r2SCAN predicts that fcc-Rh(111)/B/fcc-Rh(111) with an interfacial B areal density of 12.4 nm⁻² (order bottom → top, close-packed rows parallel, leads in twin relation) (remark: an idealized interface) has a net Bader charge per unit area of the B of 3.8 e/nm².
r2SCAN gives the C54 TiSi2(001) / 6.8 B atoms per nm² / C54 TiSi2(001) junction (listed from the bottom up, close-packed rows parallel, with a the shortest axis and c the longest) (remark: an idealized interface; a lower structure may exist) a net Bader charge per unit area of the B of -16.4 e/nm².
r2SCAN gives a layer of boron (7.1 atoms/nm²) sandwiched between two (110) surfaces of C11b-type MoSi2 (stacking from bottom to top, close-packed rows parallel) (remark: an idealized interface; a lower structure may exist) a net Bader charge per unit area of the B of -4.3 e/nm².
r2SCAN predicts that the W-W contact between bcc (110) faces with interfacial B at 12.3 at/nm² (stacking from bottom to top, close-packed rows parallel) (remark: an idealized interface) has a net Bader charge per unit area of the B of -11.1 e/nm².